We ran r2SCAN on Cs3BiF6 (Fm-3m) and found that its volume is 25.7 Å^3/atom.
We ran r2SCAN+rVV10 on BaSi₂S₅ (C2, No. 5) and found that its volume is 23.6 Å^3/atom.